{"formula": "adsorbed WF6 on a bare β-Si3N4 (0001) surface", "case": "coverage 0.67 per nm², reacted: split into WF4 (on N and Si) and 2 × F (on Si), 2 W-F bonds opened", "xc": "r2SCAN+rVV10", "remark": "not checked against measurements; the surface is metastable, as it has a lower form", "reactive adsorption energy from the gas (negative if exothermic) [eV]": -6.56}
{"formula": "indium antimonide InSb", "sg": "F-43m", "case": "stretched along [100], otherwise unconstrained", "xc": "r2SCAN meta-GGA", "transverse strain (along [010], at 30% tensile strain) [%]": -7.5, "transverse strain (along [010], at 32.5% tensile strain) [%]": -8.5}
{"formula": "Si(111), with one H on each top Si atom, then modified (added H: 1.7 per nm²)", "case": "recoil ejection of SiH from the surface, SiH group with 3 Si–Si bonds to the solid and its Si at 1.50 Å below the outermost atom, launched as a whole along the outward normal, 1.15 nm² surface cell, T = 0 K", "xc": "HSE06 on r2SCAN geometries", "remark": "the same calculation in r2SCAN missed its lab check on differences between elements' cohesive energies", "frozen-atom removal energy (to take neutral SiH far away with every atom frozen) [eV]": 7.42}
{"formula": "intermetallic CuAl", "sg": "C2/m", "case": "W on the Cu site, Cu site, Wyckoff position 4i, nearest neighbor Al at 2.49 Å, β = 125°", "xc": "r2SCAN meta-GGA", "remark": "not checked against measurements", "formation energy relative to that of W's most stable site (extreme Cu-rich limit, where a native defect costs no energy) [eV]": 0.00, "formation energy relative to that of W's most stable site (extreme Al-rich limit, where a native defect costs no energy) [eV]": 0.00, "formation energy relative to that of W's most stable site (chemical potentials midway between their two extremes) [eV]": 0.00}
{"formula": "niobium-doped 2H-WSe2 (P63/mmc) at a doping level of 5.0×10²⁰ atoms/cm³ (3.12% W-site substitution)", "case": "ordered uncharged dopants in a bulk layered crystal, r2SCAN+rVV10-optimized lattice of the undoped material, spin-orbit effects ignored", "xc": "TASK on r2SCAN+rVV10 geometries", "remark": "the same calculation in HSE06 missed its lab check", "optical effective mass along c (undoped host with as many holes in rigid bands) [m_e]": 1.17, "optical effective mass perpendicular to c (undoped host with as many holes in rigid bands) [m_e]": 0.732}
{"formula": "clean (111) surface of rhodium", "case": "surface Rh atom (bonded to 9 Rh, and to C and W of the adsorbate; 0.2 Å above the adsorbate-free surface's top heavy atom; one of 2 alike) beside reacted W(CO)6 (split into C4O4W (on Rh) and 2 × CO (on Rh)), surface coverage 1.01 nm⁻²", "xc": "PBEsol ΔSCF on r2SCAN+rVV10 geometries", "remark": "its lab check passed, but had no case like this; other products may be lower", "core-level Rh 3d5/2 binding energy (from the Fermi level, calibrated to one measured line) [eV]": 306.96, "core-level Rh 3d5/2 binding-energy shift (relative to the substrate's own line) [eV]": -0.26}
{"formula": "the gas-phase silylation Ir(CH2CHCHCH2)Cp + SiH4 → Ir(CH2CHCHCH2)(SiH3) + CpH", "xc": "ωB97X-D3(BJ)", "transition-state entropy at 298 K and 1 bar (relative to the separated reactants, singlet path, step 1 of 2) [J/(mol K)]": -137.0, "zero-point contribution to the transition-state enthalpy (relative to the separated reactants, singlet path, step 1 of 2) [kJ/mol]": 4.0}
{"formula": "bare ruthenium(0001)", "case": "reaction [C2H3O2]* + Ru(dmpd)2 → dmpd* + [C2H3O2]Ru(dmpd)* (Ru(dmpd)2 = bis(2,4-dimethylpentadienyl)ruthenium) at a full inhibitor layer of acetic acid (bound by AcOH → C2H3O2* + ½ H2; 7.6 per nm²), less one molecule per cell,, 1.57 nm² supercell, gas pressure 10 Pa", "xc": "transition-state theory on optB88-vdW//r2SCAN+rVV10", "remark": "not checked against measurements; from a constrained structure, not a true saddle; with estimated vibrations", "log10 of the rate constant of the reaction from the adsorbed state in s⁻¹ (250 °C)": -37.4}
{"formula": "tetragonal (P42/nmc) ZrO2 with Ce on 6.25% of the cation sites", "case": "stress-free, one quasi-random Zr30Ce2O64 cell", "xc": "HSE06 hybrid DFT", "remark": "the same calculation in r2SCAN+rVV10 missed its lab check", "mean static permittivity (at fixed strain)": 51.6, "lowest principal static permittivity (at fixed strain)": 19.4, "middle principal static permittivity (at fixed strain)": 66.8, "highest principal static permittivity (at fixed strain)": 68.6}
{"formula": "dehydrated surface of amorphous SiO2 bearing strained, exposed Si centers and 1.4 free OH groups per square nanometer", "case": "reaction MoCl5 → MoCl4* + Cl* at a full inhibitor layer of (dimethylamino)trimethylsilane (bound by SiMe3(NMe2) → SiC3H9* + C2H6N*; 0.7 per nm²), 1.45 nm² supercell, gas pressure 10 Pa", "xc": "transition-state theory on r2SCAN+rVV10", "remark": "not checked against measurements; one patch of a glass that a learned potential made; the slab has a lower form; with estimated vibrations", "Arrhenius activation energy of the reaction from the adsorbed state (400 °C) [eV]": 0.96, "log10 of the prefactor of the reaction from the adsorbed state in s⁻¹ (400 °C)": 11.6, "log10 of the rate constant of the reaction from the adsorbed state in s⁻¹ (400 °C)": 4.5, "log10 of the reverse rate constant in s⁻¹ (400 °C)": 1.9, "log10 of the forward rate per site in s⁻¹, ignoring the reverse reaction (400 °C)": -2.5}
{"formula": "Sc(Me-amd)Cp2 adsorbed on Al/Sc-terminated Al3Sc(111)", "case": "Me-amd: N,N'-dimethylacetamidinate", "xc": "detailed balance with unit sticking on optB88-vdW//rev-vdW-DF2", "remark": "the same calculation in rev-vdW-DF2 missed its lab check on binding energies", "log10 of the desorption rate constant in s⁻¹ (200 °C)": 6.1, "log10 of the desorption rate constant in s⁻¹ (300 °C)": 8.3, "log10 of the desorption rate constant in s⁻¹ (400 °C)": 9.9}
{"formula": "polar orthorhombic (Pca21) Hf0.5Zr0.5O2 with Sn on 6.25% of the cation sites", "case": "(001) film at +2% biaxial strain, one quasi-random Hf15Zr15Sn2O64 cell, single domain, axis 1 the long one and 3 along the polarization as counted from fluorite", "xc": "r2SCAN meta-GGA", "remark": "not checked against measurements", "elastic constant C11 [GPa]": 159, "elastic constant C22 [GPa]": 358, "elastic constant C33 [GPa]": 347, "elastic constant C23 [GPa]": 103, "elastic constant C13 [GPa]": 31, "elastic constant C12 [GPa]": 41}
{"formula": "amorphous InGaZnO4 of low density (5.24 g/cm³)", "case": "O atom (bonded to 2 In and 1 Ga; to 3 In and 1 Ga without the defect; 3.14 Å from the defect) at an O vacancy holding one H (charge -1; as H on metal; the missing O was bonded to 1 In, 2 Ga and 1 Zn; nearest metals Zn at 1.6 Å, In at 2.0 Å, Ga at 2.3 Å, In at 3.2 Å and Ga at 3.4 Å)", "xc": "r2SCAN meta-GGA", "remark": "not checked against measurements; a learned potential made the glass; it may ionize in a larger cell; metals trap two of the electrons, and in HSE06 such forms are almost never as stable as charge +1; without the cell's charged background, about 0.2 eV higher per unit of positive charge; with the core hole its sign may differ", "initial-state O 1s binding-energy shift (relative to its element's mean in the defect-free film) [eV]": 0.14, "initial-state O 1s binding-energy shift (relative to the same atom without the defect) [eV]": 0.04}
{"formula": "SiHCl* → SiH* + Cl* on Ru/Si-terminated RuSi(110) with the CsCl structure", "xc": "optB88-vdW//rev-vdW-DF2", "remark": "not checked against measurements", "reaction energy (each species adsorbed separately) [eV]": 0.62}
{"formula": "neutral Cl atom interacting with a neutral Cd atom in vacuum", "case": "lowest state found, referenced to the free atoms", "xc": "scalar-relativistic Hartree-Fock", "remark": "not checked against measurements", "interaction energy (2.2 Å apart) [eV]": -1.483}
{"formula": "single Co adatom on monolayer WSe2", "xc": "r2SCAN+rVV10", "distance to the nearest Se atom (at the easiest hop's saddle) [Å]": 2.45, "height above the clean surface's outermost atom (at the easiest hop's saddle) [Å]": 1.83, "Bader charge (at the easiest hop's saddle) [e]": 0.26, "magnitude of its Hirshfeld spin moment (at the easiest hop's saddle) [μB]": 2.50}